Calculations on a surface Al atom (bonded to 6 Ni and 4 Al, and to F of the adsorbate; 0.1 Å above the adsorbate-free surface's top heavy atom; Al-Ni 2.46 to 2.62 Å, Al-Al 2.88 to 3.01 Å, Al-adsorbate F 1.70 Å; one of 2 alike) beside reacted SF6 (split into F3S (on Ni) and 3 × F (on Al)) on bare NiAl (110) substrate (adsorbed at an areal density of 1.08/nm²) with r2SCAN ΔSCF on r2SCAN+rVV10 geometries (remark: its lab check passed, but had no case like this; other products may be lower) yield an Al 2p3/2 CLS relative to the substrate component of 0.35 eV, an initial-state part of BE(Al 2p3/2) − BE(substrate Al 2p3/2) of 0.23 eV and a relaxation contribution to the Al 2p3/2 chemical shift with respect to the substrate peak of 0.12 eV.

Calculations on a surface Al atom (bonded to 6 Ru and 2 Al, and to Mo of the adsorbate; 0.3 Å below the adsorbate-free surface's top heavy atom) beside intact adsorbed MoCl5 on bare RuAl(110) (coverage 1.00 per nm²) with RPBE ΔSCF on r2SCAN+rVV10 geometries (remark: its lab check passed, but had no case like this; at best metastable, as a reacted form is lower) yield an Al 2p3/2 CLS relative to the substrate component of -0.18 eV.

With r2SCAN ΔSCF on r2SCAN+rVV10 geometries, we obtain for a surface Al atom (bonded to 3 O, and to C of the adsorbate; 0.2 Å above the adsorbate-free surface's top heavy atom) beside intact adsorbed CO on clean α-Al₂O₃(0001) (adsorbed at an areal density of 0.73/nm²) an Al 2p3/2 CLS relative to the substrate component of 0.11 eV, an initial-state part of BE(Al 2p3/2) − BE(substrate Al 2p3/2) of -0.33 eV and a relaxation contribution to the Al 2p3/2 chemical shift with respect to the substrate peak of 0.44 eV.

With PBEsol ΔSCF on r2SCAN+rVV10 geometries, we obtain for a surface Al atom (bonded to 3 N, and to Cl of the adsorbate; 0.1 Å above the adsorbate-free surface's top heavy atom) beside reacted HCl (split into Cl (on Al) and H (on N)) on bare AlN(10-10) (coverage 1.08 per nm²) (remark: its lab check passed, but had no case like this; other products may be lower) an Al 2p3/2 CLS relative to the substrate component of 0.75 eV.

With PBEsol ΔSCF on r2SCAN+rVV10 geometries, we obtain for an Al atom (bonded to 2 C and Cl, and to O of the surface) of intact adsorbed AlMe2Cl on SiO₂ (amorphous, Si-CH₃ coverage 4.1 nm⁻²) (adsorbed at an areal density of 0.69/nm²) (remark: not checked against measurements; one small patch, and a learned potential made the glass) a ΔBE(Al 2p3/2) vs. Al bonded to 2 C and Cl in AlMe2Cl(g) of -2.27 eV.